Computed values

formula  symmetry  system  functional  remark  result
Ga₃PAsSb  Cm  -  r2SCAN  -  ⟨dNN⟩ (Ga site, 4-fold coordination) 2.492 Å
SrZn₂Ga  R3̄m  -  HISS  without LO-TO splitting  highest phonon wavenumber at q = 0 (without LO–TO splitting) 200 cm^-1
Pt₂CoAl₃  P4/mmm  +1.5% [110] uniaxial strain, lateral dimensions fixed  HSE06  -  lowest optical phonon frequency at Γ (imaginary shown as negative) 46.49 cm^-1
TiOs₂Sn  Fm3̄m  -  LDA  -  lowest optical phonon frequency at Γ (imaginary shown as negative) 177.3 cm^-1
WRuSi2  P-6m2  -  r2SCAN  -  formation enthalpy -0.23 eV/atom
ordered In₀.₂₅Al₀.₇₅As₀.₂₅Sb₀.₇₅  Cm  pressurized to 2 GPa  PET-OMat-S (machine-learned potential)  without LO-TO splitting  highest phonon wavenumber at q = 0 (without LO–TO splitting) 352 cm^-1
Cs2HgGeCl6  Fm-3m  -  PBEsol  -  calculated minimum direct energy gap 1.351 eV
CaSnN2  I-42d  -  r2SCAN  -  direction-averaged hole mass mh (harmonic mean) 0.791 mₑ